amorphous InGaZnO4 with 6.9 OH per nm², surface O atom (bonded to 2 Ga, and to Zn of the adsorbate; 1.2 Å below the adsorbate-free surface's top heavy atom) beside the adsorbed product of the step O-ZnEt* + H2O → O-Zn(OH)* + C2H6 (earlier: ZnEt2 binds at O-H and loses Et as C2H6), coverage 0.86 per nm² / r2SCAN+rVV10 (remark: one small patch, and a learned potential made the glass; the surface is metastable, as it has a lower form; the product may have lower forms) / shortest O-Ga bond distance 1.81 Å / longest O–Ga bond length 1.82 Å / r(O_surf–Zn_ads) 2.03 Å